DFT results

| Crystal | Space group | Case | Method | Result | experiment |
|---|---|---|---|---|---|
| NiFe | R$\bar{3}$m | - | PBEsol | lattice constant a 2.472 Å; lattice constant c 12.21 Å; density 8.832 g/cm³; mean distance to the nearest neighbour 2.472 Å | NiFe (tetrataenite, P4/mmm): density = 8.275 g/cm³ (calculated from cell) |
| NdMo$_{3}$Fe$_{9}$ | Imm2 | - | PBE | lattice constant a 4.769 Å; lattice constant b 8.647 Å; lattice constant c 8.665 Å | - |
| CdGeSb2Te5 | P3m1 | - | rev-vdW-DF2 | lattice constant a 4.320 Å; lattice constant c 16.88 Å; density 6.491 g/cm³; mean distance to the nearest neighbour 3.016 Å; shortest distance from Cd to its first shell of neighbours 3.026 Å; longest distance from Cd to its first shell of neighbours 3.037 Å | - |
| Fe$_{4}$Ni | C2/m | under biaxial strain of +3% in the (100) plane | PBE | lattice constant a 8.679 Å; lattice constant b 2.546 Å; lattice constant c 6.457 Å; density 7.908 g/cm³; mean distance to the nearest neighbour 2.500 Å; shortest distance from Fe to its first shell of neighbours 2.488 Å | - |
| Hf$_{3}$Zr$_{2}$N$_{5}$ | R$\bar{3}$m | under biaxial strain of -1% in the (0001) plane | PBE | lattice constant a 3.198 Å; lattice constant c 39.89 Å; density 11.11 g/cm³; mean distance to the nearest neighbour 2.262 Å; shortest distance from N to its first shell of neighbours 2.246 Å; longest distance from N to its first shell of neighbours 2.312 Å | - |
| Pt$_{3}$Cd$_{3}$Ge$_{2}$ | Pmm2 | - | PBEsol | lattice constant a 3.967 Å; lattice constant b 6.871 Å; lattice constant c 5.299 Å; density 12.28 g/cm³; mean distance to the nearest neighbour 2.643 Å | - |
| In2SbBi | P4mm | - | PBE+D3(BJ) | lattice constant a 4.870 Å; lattice constant c 4.818 Å; density 8.142 g/cm³; mean distance to the nearest neighbour 3.063 Å | - |
| InAlCO | P3m1 | under biaxial strain of +2.4% in the (0001) plane | PBEsol | lattice constant a 3.501 Å; lattice constant c 5.283 Å; density 5.028 g/cm³; mean distance to the nearest neighbour 2.001 Å; shortest distance from Al to its first shell of neighbours 1.904 Å; longest distance from Al to its first shell of neighbours 2.056 Å | - |